Q: What does r2SCAN give for orthorhombic AgSCN?
A: The volumetric mass density is 3.41 g/cm3, the formation energy with respect to competing phases is 276 meV/atom and the cohesive energy is 4.34 eV atom⁻¹.
Experiment gives AgSCN (C2/c) a density of 3.746 g/cm³.

Q: What does r2SCAN+rVV10 give for TiNbS4 [P2/m]?
A: The volumetric mass density is 3.85 g/cm3, the formation energy with respect to competing phases is 24 meV/atom, the cohesive energy is 5.35 eV atom⁻¹ and the D(EF) is 0.39 per eV per atom.

Q: What does r2SCAN give for YCo2B2 [Fddd]?
A: The volumetric mass density is 6.38 g/cm3, the formation energy with respect to competing phases is 52 meV/atom, the cohesive energy is 5.65 eV atom⁻¹ and the D(EF) is 0.41 per eV per atom.

Q: What does r2SCAN give for SnRuK2H6 [#225]?
A: The volumetric mass density is 4.00 g/cm3, the formation energy with respect to competing phases is 207 meV/atom and the cohesive energy is 2.59 eV atom⁻¹.

Q: What does r2SCAN give for GaZr3B [#221]?
A: The volumetric mass density is 6.08 g/cm3, the cohesive energy is 5.66 eV atom⁻¹ and the D(EF) is 0.524 per eV per atom.

Q: What does r2SCAN+U give for MnO2 [Pa-3]?
A: The volumetric mass density is 5.61 g/cm3 and the formation energy with respect to competing phases is 162 meV/atom.
Experimentally, MnO2 (rutile, P42/mnm) has a density of 5.026 g/cm³.

Q: What does r2SCAN give for Al3Ga4TlSr3Ge16 [#218]?
A: The volumetric mass density is 5.31 g/cm3 and the cohesive energy is 3.60 eV atom⁻¹.

Task: estimate the r2SCAN+rVV10 result for CdSb2 [I4122].
Answer: volumetric mass density 6.26 g/cm3, formation energy with respect to competing phases 20 meV/atom and cohesive energy 2.32 eV atom⁻¹

Task: estimate the r2SCAN+rVV10 result for GaInSe2 [#160].
Answer: volumetric mass density 5.30 g/cm3, formation energy with respect to competing phases 28 meV/atom and cohesive energy 3.41 eV atom⁻¹

Q: What does r2SCAN give for ZnY4S3 [#221]?
A: The volumetric mass density is 4.86 g/cm3, the formation energy with respect to competing phases is 22 meV/atom and the D(EF) is 0.45 per eV per atom.

Q: What does r2SCAN+rVV10 give for In2HgTe3Se [#19]?
A: The volumetric mass density is 6.29 g/cm3, the formation energy with respect to competing phases is 10 meV/atom and the cohesive energy is 2.74 eV atom⁻¹.

Task: estimate the r2SCAN result for Sc2Ca4O5 [#164].
Answer: volumetric mass density 3.46 g/cm3, formation energy with respect to competing phases 132 meV/atom, cohesive energy 5.58 eV atom⁻¹ and D(EF) 0.31 per eV per atom

Q: What does r2SCAN give for Ti3GeN [#63]?
A: The volumetric mass density is 5.72 g/cm3, the formation energy with respect to competing phases is -36 meV/atom, the cohesive energy is 5.81 eV atom⁻¹ and the D(EF) is 0.47 per eV per atom.

Q: What does r2SCAN give for delafossite ScCuO2 [#166]?
A: The volumetric mass density is 4.57 g/cm3 and the formation energy with respect to competing phases is 16 meV/atom.

Task: estimate the r2SCAN result for Ga2YLuBa4O10 [#2].
Answer: volumetric mass density 6.28 g/cm3, formation energy with respect to competing phases -4 meV/atom and cohesive energy 5.84 eV atom⁻¹

Q: What does r2SCAN give for Sc2Si4O11 [#5]?
A: The volumetric mass density is 3.25 g/cm3, the formation energy with respect to competing phases is 34 meV/atom and the cohesive energy is 6.67 eV atom⁻¹.

Q: What does r2SCAN+rVV10 give for InZn2AsSe2 [#44]?
A: The volumetric mass density is 5.43 g/cm3 and the cohesive energy is 3.04 eV atom⁻¹.

Task: estimate the r2SCAN+rVV10 result for CaMgSe2 [R-3m].
Answer: volumetric mass density 4.02 g/cm3, formation energy with respect to competing phases 20 meV/atom and cohesive energy 4.24 eV atom⁻¹

Q: What does r2SCAN give for InHfBaP3 [#63]?
A: The volumetric mass density is 5.86 g/cm3, the formation energy with respect to competing phases is 121 meV/atom and the cohesive energy is 4.42 eV atom⁻¹.

Task: estimate the r2SCAN+rVV10 result for SnAs [#194].
Answer: volumetric mass density 5.49 g/cm3, formation energy with respect to competing phases 35 meV/atom and cohesive energy 3.32 eV atom⁻¹

Task: estimate the r2SCAN result for indium β-alumina (Al11InO17).
Answer: volumetric mass density 3.66 g/cm3, formation energy with respect to competing phases 38 meV/atom and cohesive energy 6.26 eV atom⁻¹

Task: estimate the r2SCAN result for TiZr2Lu5N8 [#166].
Answer: volumetric mass density 10.21 g/cm3, formation energy with respect to competing phases 38 meV/atom, cohesive energy 6.75 eV atom⁻¹ and D(EF) 0.22 per eV per atom

Q: What does r2SCAN give for Pd20Pm3As6 [#225]?
A: The volumetric mass density is 10.21 g/cm3, the formation energy with respect to competing phases is 0 meV/atom and the D(EF) is 0.41 per eV per atom.

Q: What does r2SCAN+D4 give for mitrofanovite Pt3Te4?
A: The volumetric mass density is 10.92 g/cm3, the formation energy with respect to competing phases is -6 meV/atom and the D(EF) is 0.29 per eV per atom.